According to DFT-r2SCAN, ScN [Fm-3m] (under uniaxial tension along [111], all other stress components relaxed) (remark: past the first instability in r2SCAN) has a true axial stress σ_t under 40% tensile strain of 92.7 GPa, a true axial stress σ_t under 42.5% tensile strain of 91.2 GPa and a true axial stress σ_t under 45% tensile strain of 90.0 GPa.
At the DFT-r2SCAN level, InAs [F-43m] (relaxed [111] tensile loading at a fixed hydrostatic pressure of 4 GPa, with the pressurized crystal as the stress and strain reference) shows a true axial stress σ_t under 1% tensile strain of 1.03 GPa, a true axial stress σ_t under 2.5% tensile strain of 2.56 GPa, a true axial stress σ_t under 5% tensile strain of 5.12 GPa, a true axial stress σ_t under 7.5% tensile strain of 7.59 GPa, a true axial stress σ_t under 10% tensile strain of 9.90 GPa and a true axial stress σ_t under 12.5% tensile strain of 11.9 GPa.